DFT results

compound  functional  remark  result
the reaction Al(CH3)2* + MoO2F2* → Al(CH3)2F* + MoO2F* on Mo(110)  harmonic transition-state theory on RPBE//rev-vdW-DF2  only an estimate, as no saddle converged  log10 of the forward rate constant in s⁻¹ (200 °C, per site at unit coverages) 6.1; log10 of the forward rate constant in s⁻¹ (300 °C, per site at unit coverages) 7.2; log10 of the forward rate constant in s⁻¹ (400 °C, per site at unit coverages) 8.0
surface reaction CHCHC(O)CHCCHC_ads → CCHC(O)CHCCHC_ads + H_ads on single-crystal Ru(0001)  harmonic transition-state theory on RPBE//rev-vdW-DF2  -  log10 of the forward rate constant in s⁻¹ (200 °C) 11.2; log10 of the forward rate constant in s⁻¹ (300 °C) 11.6; log10 of the forward rate constant in s⁻¹ (400 °C) 11.9; log10 of the backward rate constant in s⁻¹ (300 °C, per site at unit coverages) 7.9